Calculated properties

Crystal	Space group	Case	Functional	Remark	Result	observed
Ta4FeP	P4/mcc	+1.2% biaxial strain in the (001) plane	PBEsol	-	reflectance at 589 nm 56.63 %; 589 nm refractive index 4.487; k at 589 nm 3.357; 193 nm refractive index 1.967; k at 193 nm 2.676	-
Ti2Mo8AlNi	P-1	at 9 GPa	HSE06	-	V/N 14.5 Å3/atom	-
Co3GeTe4	I-42m	spins ferromagnetic	optPBE-vdW	-	DOS near EF (about ±0.4 eV) 1.070 states/eV per atom; spin polarization near EF -46.33 %; highest spin magnetic moment among all atomic sites 1.556 Bohr magnetons	-
Be4Mg2SeTe5	Cm	at 3 GPa	r2SCAN	-	unit-cell edge length a 13.50 Å; cell parameter along the b axis 4.041 Å; lattice parameter c 11.64 Å; ρ 4.659 g/cm^3; mean NN distance 2.401 Å; shortest bond length from Te to its first coordination sphere 2.375 Å	-
PbSn4HgSe6	P2/m	-	r2SCAN	-	⟨dNN⟩ (Hg site, 6-fold coordination) 2.995 Å	-
Ag6InSn	P-6m2	-	mTASK	-	DOS near EF (about ±0.2 eV) 0.265 states/eV per atom	-
Gd2NBi	P4/nmm	-	PBEsol	-	lowest Γ-point phonon frequency excluding acoustic modes (imaginary reported as negative) 43.93 1/cm	-
C6Cl2N2S4	P21/c	at 4 GPa	HSE06+D3(BJ)	doubtful	directional harmonic mean hole mass ⟨1/mh*⟩⁻¹ 1.577 m_e	-
MgScIn6	P4/mmm	-	LDA	-	DOS near EF (about ±0.2 eV) 0.594 states/eV per atom	-
Mg2Co10As3P	C2	-	HSEsol	-	DOS near EF (about ±0.4 eV) 0.268 states/eV per atom; spin polarization near EF 9.63 %; highest spin magnetic moment among all atomic sites 1.962 Bohr magnetons	-
MoNi5	P-62m	-	LDA	-	DOS near EF (about ±0.2 eV) 1.139 states/eV per atom	-
Ir3Fe3Pd	Cmcm	at 9 GPa	PBEsol	-	DOS near EF (about ±0.4 eV) 1.160 states/eV per atom; highest spin magnetic moment among all atomic sites 2.398 Bohr magnetons	-
AlSb	P63/mmc	-	r2SCAN	-	DOS near EF (about ±0.2 eV) 0.311 states/eV per atom; mean Fermi velocity ⟨vF⟩ 8.437 10⁵ m/s; energy relative to the Cm phase -136.6 meV atom⁻¹	-
rock-salt TaC	Fm-3m	-2.4% biaxial strain in the (111) plane	GW (G₀W₀@PBEsol)	-	computed band-gap energy 0.00 eV	-
Ti2ZrCo3	P4/mmm	-	N12	doubtful: it includes the strain energy of another functional's geometry	formation energy -0.38 eV atom⁻¹	-
TaPd2Au	I4/mmm	-	EAM (force field)	doubtful: it relaxed to a cell whose proportions differ from the given one's by over 8%	elastic modulus C11 169.1 GPa; elastic modulus C12 227.2 GPa; elastic modulus C13 165.7 GPa; elastic modulus C33 215.1 GPa; elastic modulus C44 51.16 GPa	-
HfMoNb	P4/nmm	-	HSE06	-	computed band-gap energy 0.00 eV	-
Cu2MgCl4	Aem2	at 2 GPa	PBEsol	-	electron band mass 0.34 m_e	-
Fe5Ir	Amm2	+0.75% shear strain between [100] and [001]	HSE06	doubtful	net magnetic moment μ 2.48 μB per atom	-
Ni2GeS4	Fd-3m	+3% biaxial strain in the (001) plane, other dimensions held	r2SCAN	-	DOS near EF (about ±0.4 eV) 0.737 states/eV per atom; strain energy Es 17.60 meV atom⁻¹; mean in-plane normal stress in the tension-positive convention 5.165 GPa	-
AlAsO4	C2221	-	LDA	-	electron band mass 0.62 m_e	-
TiAl3-type VPt3	-	-	OFR2	-	DOS near EF (about ±0.2 eV) 0.839 states/eV per atom; mean Fermi velocity ⟨vF⟩ 3.514 10⁵ m/s; spin polarization near EF 36.49 %; highest spin magnetic moment among all atomic sites 0.957 Bohr magnetons	VPt3 (phase not stated): ordered moment 1 μB (for V, 1.7 K, atomically ordered)
Hf5ZrC4N2	C2/m	-	PET-OMat-S (machine-learned potential)	-	V/N 12.4 Å3/atom	-
Fe10CoPd	C2/m	+1% uniaxial strain along [010]	HSE06	-	DOS near EF (about ±0.4 eV) 0.356 states/eV per atom; spin polarization near EF -41.16 %; highest spin magnetic moment among all atomic sites 3.195 Bohr magnetons	-
Cs4K2SbP	P-6m2	-	HSE06	-	computed band-gap energy 0.70 eV	-
MnPt2Li	Fm-3m	-	WC	not the ground state	net magnetic moment μ 1.05 μB per atom	-
CuPt-ordered GaP0.5As0.5	-	at 2 GPa	HSE06@PBE	-	computed direct band gap 1.929 eV	GaP0.5As0.5 (alloy, F-43m): smallest direct gap 2.04 eV (polycrystal, 1e+17 carriers per cm³, 300 K, electroreflectance)
Ta2O5	I4/mmm	-	LDA	doubtful: it includes the strain energy of another functional's geometry	energy relative to the Cmmm phase 192.2 meV atom⁻¹	-
CrMnPt6	P4/mmm	+2% biaxial strain in the (110) plane	LDA	-	net magnetic moment μ 0.83 μB per atom	-
InGa2TeSe2	P3m1	+1% biaxial strain in the (0001) plane	rev-vdW-DF2	-	V/N 28.8 Å3/atom	-
C18H14N2O2Te2	P21/c	-	rVV10	-	electron band mass 4.81 m_e	-
Ba2SrRuO6	I4/m	-	MACE-MPA-0 (machine-learned potential)	-	lowest Γ-point phonon frequency excluding acoustic modes (imaginary reported as negative) -40.09 1/cm	-